zirconium molybdenum nitride (Zr4MoN5) [R-3m] by DFT (r2SCAN) => ρ 7.558 g/cm^3, average nearest-neighbor distance ⟨d_NN⟩ 2.256 angstrom, a-axis lattice constant 3.230 angstrom, unit-cell parameter c 38.73 angstrom, average of the 6 shortest interatomic distances from the Mo site 2.227 angstrom
Mo2Re2S5TeSe2 [Pm], +1.5% uniaxial strain along [100] by rMGGAC => near-Fermi-level density of states (DOS, window half-width ≈ 0.4 eV) 0.405 states/eV per atom
LiSb3O4Br2 [Amm2] by B1WC => V/N 17 Å³ per atom
C3H6N10O3 [P1], at 2 GPa by r²SCAN+D3(BJ) => computed minimum direct band gap 1.630 eV
Y2Mn2CSi2 [C2/m], spins ferromagnetic by DFT (PBEsol) => V/N 15 Å³ per atom
Li2SrGeSe4 [I-42m] by DFT (r2SCAN) => lowest photon energy hν with α ≥ 10 μm⁻¹ 3.221 eV, spectral reflectance at 589 nm 19.73 %, n at 589 nm 2.598, imaginary part of the refractive index at 589 nm 0.004, n at 193 nm 2.039, imaginary part of the refractive index at 193 nm 1.838
lanthanum bismuth indium oxide (LaBiIn2O6) [Pmn21], +1% biaxial strain in the (010) plane by PET-OMAD-S (machine-learned potential) => V/N 14 Å³ per atom
Mg2LaSmCu4 [P-6m2] by DFT (PBEsol) => computed VBM–CBM gap 0.0 eV
CoCu4Ag4 intermetallic [I4/mmm] by PET-OMat-S (machine-learned potential) (remark: not the ground state; without LO-TO splitting) => highest phonon wavenumber at q = 0 (without LO–TO splitting) 199 cm⁻¹
neptunium iridium silicide (NpIr2Si2) [P4/nmm], +2.25% uniaxial strain along [001], other dimensions held by hybrid DFT (HSE06) (remark: not the ground state) => computed VBM–CBM gap 0.0 eV
NbW2AgAl5 intermetallic [C2], -0.5% biaxial strain in the (100) plane by DFT (r2SCAN) => longest Ag bond length in the first coordination shell 3.006 angstrom, strain perpendicular to the (100) plane 0.578 %
indium gallium arsenide (In2Ga3As5) [Imm2] by SG4 => V/N 25 Å³ per atom
ZnNiN [P4/mmm] by MACE-MPA-0 (machine-learned potential) => V/N 11 Å³ per atom
SrCoCuZn intermetallic [R3m] by PBEsol+SOC => total magnetic moment per atom 0.1 μB per atom
K5Br4I [C2/m], on the lattice of Tl5Br4I by OFR2 => m_e* 0.39 m_e
Ca2Ag intermetallic [Pnma] by PET-OMAD-S (machine-learned potential) => formation energy -0.2 eV/atom
Mn2Zn3Al3 intermetallic [Pmmm] by PET-OMat-S (machine-learned potential) => softest optical mode frequency at q = 0 (negative if unstable) 129.9 cm⁻¹
iron silicide (Fe5Si) [P-62m], +1% biaxial strain in the (0001) plane by DFT (PBEsol) => strain perpendicular to the (0001) plane -0.683 %
Ta3W5 intermetallic [R32] by DFT (LDA) => near-Fermi-level density of states (DOS, window half-width ≈ 0.2 eV) 0.758 states/eV per atom
niobium carbide (Nb2C) [P-3m1], +1.5% biaxial strain in the (10-10) plane by TM => near-Fermi-level density of states (DOS, window half-width ≈ 0.2 eV) 0.398 states/eV per atom, average v_F 3.546 10⁵ m/s, strain energy E_s 6.550 meV atom⁻¹, mean in-plane normal stress in the tension-positive convention 5.282 GPa
cobalt platinum silicide (CoPtSi4) [P4/mmm] by LAK => formation energy -0.3 eV/atom
iron gold antimonide (FeAuSb4) [P2/m], -3% biaxial strain in the (001) plane by DFT (r2SCAN) => a-axis lattice constant 5.217 angstrom, cell length b 3.798 angstrom, unit-cell parameter c 6.632 angstrom, ρ 9.350 g/cm^3, average nearest-neighbor distance ⟨d_NN⟩ 2.515 angstrom, shortest Fe–X distance (X in the first shell) 2.449 angstrom
Ca4Ir2Ni2AlGa [C2] by DFT (PBEsol) => formation energy -0.4 eV/atom
scandium selenide (Sc2Se3) [Fddd], -1% biaxial strain in the (001) plane by SG4 => strain energy E_s 1.751 meV atom⁻¹, mean in-plane normal stress in the tension-positive convention -1.154 GPa